Simulation summary

Calculations on orthorhombic NbTaAsP (space group Imm2, No. 44) (-1.5% equibiaxial strain in (001)) with vdW-DF yield a calculated energy gap of 0.00 eV.